At the SevenNet-l3i5+D3(BJ) (machine-learned potential) level, the (100) surface of RbKPtTe2 (Imm2) (6.0 Å film) shows a surface energy of 0.73 J/m2.
According to rev-vdW-DF2, the (110) facet of tetragonal yttrium disilicide (8.3 Å film) (remark: doubtful: it includes the strain energy of another functional's geometry) has a surface energy of 0.92 J/m2.
At the r2SCAN meta-GGA level, the (10-11) facet of calcium titanium oxide (#148) (17.4 Å film) shows a surface energy of 1.07 J/m2.
At the MS-PBEl level, the (11-20) surface of CdSnAsSb (R3m) (6.7 Å film) (remark: doubtful: it includes the strain energy of another functional's geometry) shows a surface energy of 0.41 J/m2.
At the r2SCAN meta-GGA level, the (100) facet of YScGa (#129) (8.5 Å film) shows a surface energy of 1.23 J/m2.
According to DFT (PBEsol), the (11-20) facet of AgZn2Ga (#160) (7.3 Å film) has a surface energy of 0.88 J/m2.
According to r2SCAN+SOC, the (100) facet of PdAu4Ag3 (#139) (10.1 Å film) (remark: doubtful: it includes the strain energy of another functional's geometry) has a surface energy of 1.16 J/m2.
At the HSEsol level, the (110) surface of Ag3CuAl2 (P4mm) (10.7 Å film) (remark: doubtful: it includes the strain energy of another functional's geometry) shows a surface energy of 1.16 J/m2.
At the HSE06 hybrid DFT level, the (010) facet of titanium aluminide (#51) (13.5 Å film) (remark: doubtful: it includes the strain energy of another functional's geometry) shows a surface energy of 1.64 J/m2.
According to MACE-MPA-0 (machine-learned potential), the (001) facet of Sc5S2 (#15) (9.3 Å film) has a surface energy of 1.13 J/m2.
At the HISS level, the (110) facet of Mg4Ag5Bi (#123) (4.8 Å film) (remark: doubtful: it includes the strain energy of another functional's geometry) shows a surface energy of 0.68 J/m2.
At the HISS level, the (11-20) surface of Cr2TaNbC4 (R-3m) (6.1 Å film) (remark: doubtful: it includes the strain energy of another functional's geometry) shows a surface energy of 3.63 J/m2.
According to r2SCAN+D3(BJ)+SOC, the (111) surface of Fr2PdBr6 (Fm-3m) (18.6 Å film) (remark: doubtful: it includes the strain energy of another functional's geometry) has a surface energy of 0.15 J/m2.
According to DFT (PBEsol), the (001) facet of CoPt2 (#63) (3.8 Å film) has a surface energy of 2.46 J/m2.
According to PET-OMat-S (machine-learned potential), the (010) facet of HfTi4N5 (#71) (6.4 Å film) has a surface energy of 1.10 J/m2.
According to r2SCAN meta-GGA, the (001) facet of Sc2MnC2 (#12) (10.8 Å film) has a surface energy of 2.14 J/m2.